Computed values

Q: What does MACE-MPA-0 (machine-learned potential) give for O substituting for N in ZrTa2N [P4/nmm] (1 in 8)?
A: The ΔE_sub is -1.31 eV.

Task: estimate the r²SCAN result for Ba5SrLu4O10Te2 [I4mm].
Answer: average volume per atom 20.1 A^3/atom

Q: What does PET-OMAD-S (machine-learned potential) give for Y4HfN5 [I4/m]?
A: The bulk elastic modulus is 200 GPa.

Task: estimate the HSE result for the (100) facet of Ag2Zn2Sn [P4/mbm] (t_film = 7.8 Å) (remark: doubtful: it includes the strain energy of another functional's geometry).
Answer: surface energy σ 0.60 J/m^2

Task: estimate the GGA-PBEsol result for the (100) surface of rutile VO2 [P42/mnm] (9.1 Å film).
Answer: net magnetization 0.33 Bohr magnetons per atom

Task: estimate the MS-PBEl result for a (10-10) film of La3In2Ge (about 9 Å thick (on the ordered crystal's own axes)).
Answer: DOS near E_F (about ±0.2 eV) 0.955 states/eV per atom

Task: estimate the r2SCAN+SOC result for HfAg4 [I4/mmm].
Answer: DOS near E_F (about ±0.4 eV) 0.523 states/eV per atom

Task: estimate the GGA-PBEsol result for Cu6Zn5Al [C2/m].
Answer: DOS near E_F (about ±0.4 eV) 0.229 states/eV per atom

Task: estimate the GGA-PBEsol result for the (110) surface of Fe2CoGe [F-43m] (6.0 Å film).
Answer: surface energy σ 2.20 J/m^2

Q: What does DFT-LDA give for Pb substituting for Ga (next to 12 Ga) in HfGa7 [Fm-3m] (1 in 28)?
A: The DOS near E_F (about ±0.4 eV) is 0.463 states/eV per atom.

Q: What does r²SCAN give for a neutral Ba vacancy defect (Vac_{Ba}) in Ba2PI [R-3m] (supercell of 28 atoms)?
A: The mean outward relaxation of the nearest neighbours around the defect is 0.201 angstrom and the greatest distance moved by any host atom is 0.205 angstrom.

Task: estimate the HSE result for a C-on-As substitution (C_{As}) (site 6 of 6) in GaAl3B2As6 [P3m1] (substitution level 1/18) (remark: doubtful: it includes the strain energy of another functional's geometry).
Answer: ΔE_sub 1.68 eV

Task: estimate the DFT-LDA result for defect chalcopyrite MnGa2S4.
Answer: maximum local spin moment 4.065 μ_B

Task: estimate the HSE result for the (110) facet of Hf2Nb2CN3 [P2/m] (t_film = 13.3 Å).
Answer: calculated E_g 0.00 eV

Q: What does PBEsol+SOC give for EuFe4P12 [Im-3]?
A: The DOS near E_F (about ±0.4 eV) is 0.648 states/eV per atom, the maximum local spin moment is 6.294 μ_B and the maximum absolute site-resolved orbital moment m_orb is 0.466 μ_B.

Q: What does TASK give for the (100) facet of HfVO4 [C2/m] (t_film = 18.1 Å)?
A: The net magnetization is 0.17 Bohr magnetons per atom.